Calculated properties

With DFT-r2SCAN, we obtain for La$_{12}$GaSn$_2$VO$_{24}$ (space group R-3) a total magnetic moment per atom of 0.00 Bohr magnetons per atom.